Simulation summary

## NiCoCr₆Nb₂Zr₂ (space group P2/m, No. 10)
MACE-MPA-0 (machine-learned potential) results
bulk modulus B: 191 GPa

## Mn₅Ge₂ (space group C2/c, No. 15)
PET-OMat-S (machine-learned potential) results
bulk modulus B: 111 GPa

## Ga₂Cu₃Pt₃ (space group Pmmm, No. 47), in the unit cell of Ag₃Cu₃Ga₂
r2SCAN results
bulk modulus B: 131 GPa

## Ge₆H₁₆O₄P₂ (space group P1̄, No. 2)
SevenNet-l3i5+D3(BJ) (machine-learned potential) results
bulk modulus B: 19 GPa

## PbTiMg₂ (space group P4/mmm, No. 123)
SG4 results
bulk modulus B: 66 GPa

## PtCoSi₂ (space group Pmc2₁, No. 26)
PBEsol results
bulk modulus B: 207 GPa

## Ba₄SbTe₂I (space group I4/mmm, No. 139)
r2SCAN results
bulk modulus B: 27 GPa

## Pd3Se2 (space group R32)
HSE06 results
bulk modulus B: 94 GPa

## Mn₅Ge (space group R32, No. 155)
r2SCAN results
remark: not the ground state; doubtful
bulk modulus B: 79 GPa

## AgSbTe (space group Pnma, No. 62)
PBEsol results
bulk modulus B: 42 GPa

## Co₅IrWTa (space group Amm2, No. 38)
r2SCAN results
bulk modulus B: 302 GPa

## Sn₅Ge₁₀Si (space group P3m1, No. 156)
MACE-MPA-0 (machine-learned potential) results
bulk modulus B: 59 GPa

## Al₅Ni₂Ta (space group I4/mmm, No. 139)
MACE-MPA-0 (machine-learned potential) results
bulk modulus B: 150 GPa

## NaBa2O6I (space group Fm-3m)
BEEF-vdW results
bulk modulus B: 75 GPa

## La4InGa3O12 (space group P-1)
HSE06 results
bulk modulus B: 171 GPa

## Mn2FeGe3 (space group Cmmm)
r2SCAN results
bulk modulus B: 122 GPa